{"compound": "BaSr2GaO4F", "space_group": "I4/mcm", "system": "Cd substituting for Ga, 1 in 4", "method": "DFT (r2SCAN)", "total spin magnetic moment of the cell [Bohr magnetons]": 1, "maximum local spin moment [Bohr magnetons]": 0.207}
{"compound": "CsCaI3", "space_group": "Cmcm", "system": "tellurium dopant on an iodine site (5-fold site), 1 in every 18 substituted", "method": "DFT (r2SCAN)", "substitution energy [eV]": 2.25}
{"compound": "K2SrThSe4", "space_group": "P2/m", "system": "Ce substituting for Th, 1 in 4", "method": "optB86b-vdW", "remark": "doubtful: it includes the strain energy of another functional's geometry", "substitution energy [eV]": 0.56}
{"compound": "Ag6TaNbS8", "space_group": "P-4m2", "system": "neutral copper interstitial defect, pure-element reservoirs, 32-atom supercell", "method": "optB88-vdW", "remark": "doubtful: it includes the strain energy of another functional's geometry", "ΔEf [eV]": 0.84}
{"compound": "WSSe", "space_group": "Pnnm", "system": "sheet, 2 layers", "method": "DFT (LDA)", "ionization potential (IP) [eV]": 5.37}
{"compound": "ordered ZnSe0.8Te0.2", "space_group": "Cm", "system": "iron dopant on a zinc site (next to 3 Se and 1 Te), 1 in every 15 substituted", "method": "DFT (r2SCAN)", "calculated largest energy gap near the Fermi level [eV]": 0.872, "calculated energy gap between occupied and unoccupied states [eV]": 0.872}
{"compound": "Al4P2AsSb", "space_group": "P3m1", "method": "r2SCAN+rVV10", "ΔEf [eV atom⁻¹]": -0.51}
{"compound": "cubic PdSe2", "system": "nickel dopant on a palladium site, 1 in every 8 substituted", "method": "optB88-vdW", "mean density of states in a window of roughly ±0.4 eV centred on EF [states/eV per atom]": 0.588}
{"compound": "Sc3Ga4Ge2", "space_group": "P-62m", "system": "(10-10) face, t_film = 5.9 Å", "method": "DFT (LDA)", "mean density of states in a window of roughly ±0.2 eV centred on EF [states/eV per atom]": 0.513}
{"compound": "FeCu3Sb4Te4", "space_group": "Pm", "method": "SOGGA", "remark": "not the ground state", "volume per atom [Å3/atom]": 27.2}
{"compound": "alpha′-Ag3In", "system": "niobium dopant on a silver site, 1 in every 24 substituted", "method": "hybrid DFT (HSE06)", "remark": "doubtful", "substitution energy [eV]": 1.21}
{"compound": "ScAgSe2", "space_group": "P-3m1", "system": "(10-10) face, t_film = 16.7 Å", "method": "hybrid DFT (HSE06)", "calculated band gap Eg [eV]": 1.73}
{"compound": "Mg3Cd3Se4Te2", "space_group": "P3m1", "system": "Sb substituting for Te (next to 4 Cd), 1 in 8", "method": "DFT (r2SCAN)", "a-axis lattice constant [Å]": 4.366, "c [Å]": 21.59, "mean distance between the dopant and its 4 nearest neighbours [Å]": 2.757, "volume change per atom [%]": -0.220}
{"compound": "BaCaIrZn6", "space_group": "P3m1", "method": "DFT-PBEsol", "ΔEf [eV atom⁻¹]": -0.18}
{"compound": "RaMg2S3", "space_group": "Immm", "method": "DFT (r2SCAN)", "calculated largest energy gap near the Fermi level [eV]": 2.676, "calculated energy gap between occupied and unoccupied states [eV]": 2.676}
{"compound": "La2AsN", "space_group": "P4/mmm", "method": "DFT (r2SCAN)", "volume per atom [Å3/atom]": 24.7}
{"compound": "Rb3NbS2Te2", "space_group": "Fmm2", "method": "hybrid DFT (HSE06)", "calculated band gap Eg [eV]": 2.27}
{"compound": "MgHfPd2", "space_group": "Cmmm", "method": "r2SCAN-L", "mean density of states in a window of roughly ±0.4 eV centred on EF [states/eV per atom]": 0.589}
{"compound": "BaPt2Zn2", "space_group": "I4/mmm", "system": "neutral hydrogen interstitial defect, 25-atom simulation cell", "method": "hybrid DFT (HSE06)", "mean density of states in a window of roughly ±0.4 eV centred on EF [states/eV per atom]": 0.279}
{"compound": "chalcopyrite CdGeAs2", "system": "lutetium dopant on a cadmium site, 1 in every 8 substituted", "method": "DFT (r2SCAN)", "substitution energy [eV]": -0.71}
{"compound": "ScRhNiSi3", "space_group": "C2/m", "system": "gallium dopant on a silicon site (3-fold site), 1 in every 24 substituted", "method": "PET-OMat-S (machine-learned potential)", "substitution energy [eV]": 0.33}
{"compound": "Hf2ZnC", "space_group": "Cmcm", "method": "DFT-PBEsol", "lowest ω_opt(Γ) (< 0 if imaginary) [cm⁻¹]": 85.87}
{"compound": "ZrRuNiIn", "space_group": "F-43m", "system": "scandium dopant on a zirconium site, 1 in every 8 substituted", "method": "DFT (r2SCAN)", "a-axis lattice constant [Å]": 6.374, "mean distance between the dopant and its 8 nearest neighbours [Å]": 2.769, "volume change per atom [%]": -0.331}
{"compound": "Sc2ZrS3", "space_group": "P6_3/mmc", "system": "neutral vacant sulfur site (next to 3 Sc and 3 Zr), pure-element reservoirs, 36-atom supercell", "method": "hybrid DFT (HSE06)", "remark": "doubtful: it includes the strain energy of another functional's geometry", "ΔEf [eV]": 3.71}